Computed values

1. In(SH)S (Pmn21): r2SCAN+rVV10 net spin moment 0.00 μ_B/atom
2. LiYbBi (Pnma): r2SCAN+rVV10 net spin moment 0.00 μ_B/atom
3. KCu$_3$Se$_2$ (C2/m): r2SCAN net spin moment 0.00 μ_B/atom
4. Ag$_8$Ga$_7$CrO$_{16}$ (R$\bar{3}$m): HSE06 net spin moment 0.00 μ_B/atom
5. Sc$_3$Fe$_8$Al (P3m1): r2SCAN net spin moment 0.00 μ_B/atom
6. LaCuSb$_2$ (P4/nmm): r2SCAN net spin moment 0.00 μ_B/atom
7. Tm$_2$GeS (I4$_1$/amd): r2SCAN (remark: 4f moments left out) net spin moment 0.00 μ_B/atom
8. HgCdTeSe (R3m): HSE06+D3 net spin moment 0.00 μ_B/atom